Simulation summary

MoO₂(acac)(a) → MoO₂(a) + acac(a) on molybdenum(321), acac: acetylacetonate / optB88-vdW//rev-vdW-DF2 (remark: this method puts whole depositions too far uphill) / ΔE of reaction with adsorbates at infinite separation: -0.88 eV
CH₃NC(CH₃)NCH* → CH₃CNCH₃* + HCN* on Ru(10-11) / r2SCAN+rVV10//rev-vdW-DF2 (remark: not checked against measurements) / ΔE of reaction with adsorbates at infinite separation: -0.55 eV